First-principles data

At the HSE06 hybrid DFT level, Cd6SeS3Te2 in #5 (under +1.2% shear between [100] and [010]) shows an average nearest-neighbor distance ⟨dNN⟩ of 2.619 Å, a shortest S–neighbor distance in the first coordination shell of 2.571 Å and a d_max from S to its first coordination shell of 2.592 Å.

According to r2SCAN meta-GGA, AgCu2Ga in #123 (cell parameters taken from RhCu2Ga) has a theoretical E_gap of 0.00 eV.

According to mTASK, ZrSn2S5Se in #156 has a theoretical minimum vertical band gap of 2.135 eV.

According to SCAN, Ga2AlPSb2 in #156 (-2% (10-10) biaxial strain) has an electronic density of states near the Fermi level (within about 0.2 eV) of 0.033 states/eV per atom.

According to PET-OMAD-S (machine-learned potential), BaMgC2N4 in #10 (remark: doubtful: the cell and its end members may not have kept one structure) has an energy of mixing ΔE_mix (reference states: MgCN2 and BaCN2, both in space group R-3m) of 88.15 meV/atom.

At the HSE06 hybrid DFT level, Ba4N2HBr in #166 (+0.75% (0001) biaxial strain) shows a theoretical minimum vertical band gap of 2.042 eV.

According to PET-OMat-S (machine-learned potential), HfWSi in #46 has a G_Hill of 83.00 GPa, an E_VRH of 217.1 GPa, a ν (Hill average) of 0.308, an isotropic aggregate VP of 4.764 km/s, a speed of sound (shear waves, polycrystal) of 2.511 km/s and an elastic Debye temperature θD of 328.9 K.

At the TPSS level, Ti4Ru3Cu in #47 shows an electronic density of states near the Fermi level (within about 0.2 eV) of 0.630 states/eV per atom.

According to PET-OMat-S (machine-learned potential), CsMg2Cl5 in #5 has a ΔEf of -2.04 eV/atom.

At the HSE06 hybrid DFT level, HfPd2P2 in #164 shows an electronic density of states near the Fermi level (within about 0.2 eV) of 0.521 states/eV per atom.

At the DFT (PBEsol) level, Li6YLuAs4 in #12 ((100) plane strained biaxially by +3%, remaining dimensions unchanged) (remark: doubtful: the gap is so narrow that the bands may be crossed or inverted) shows a theoretical minimum vertical band gap of 0.072 eV.

According to OFR2, Sc2TaC2 in C2/c has a volume of 14.4 Å3/atom.

According to rev-vdW-DF2, 2H-MoTe2 (under uniaxial strain of +0.75% in the [1-100] direction) has an average transverse strain of -0.165 %.

At the rev-vdW-DF2 level, ZrHfGe2Sb2 in #99 shows a volume of 21.5 Å3/atom.

According to SevenNet-l3i5 (machine-learned potential), TiPt2Ni in #139 has a volume of 14.3 Å3/atom.

At the DFT (PBEsol) level, CuAl3 in #11 shows an e-ph coupling constant of 0.374 and a mean free path le of conduction electrons at 300 K of 14.61 nm.

At the LAK level, RbCsO in #216 shows a directionally averaged hole effective mass (harmonic mean) of 2.813 mₑ and a median optical transition energy E_med of 6.098 eV.

At the WC level, Ca2ZnGa in #225 (remark: without LO-TO splitting) shows a highest-frequency Γ mode without LO–TO splitting of 195 cm-1.

At the r2SCAN50+SOC level, GeTe2 in #92 shows a theoretical minimum vertical band gap of 3.384 eV.

According to PET-OMAD-S (machine-learned potential), CaHg2Sb2 in #164 has a wavenumber of the lowest-lying optical phonon at the Brillouin zone centre (negative if imaginary) of 30.37 cm-1.

At the PET-OMat-S+D3(BJ) (machine-learned potential) level, Cs4Pt2S2TeSe in #8 shows a speed of sound (shear waves, polycrystal) of 1.369 km/s and an elastic Debye temperature θD of 144.5 K.

At the DFT (PBEsol) level, LaAlSe2 in P21 shows a volume of 23.8 Å3/atom.

According to OFR2, Pb2TeSe6 in C2/m (remark: doubtful) has an electronic density of states near the Fermi level (within about 0.2 eV) of 0.181 states/eV per atom.

According to PET-OMAD-S+D3(BJ) (machine-learned potential), Ga8PAs5Sb2 in #160 has a ΔEf of -0.20 eV/atom.